Computed values

an independent-particle absorption spectrum (r²SCAN+rVV10, shifted to HSE06's gap) run on Li2Ca5Si4S8 (space group P-3m1, no. 164) finished: computed height of the onset of absorption above the band gap = 0.01 eV, birefringence at 589 nm = 0.067, refractive index at 589 nm = 2.53
DFT (r2SCAN) run on Sc12C5S7 (space group P-31m), (11-22) surface finished: surface energy = 1.4 J/m2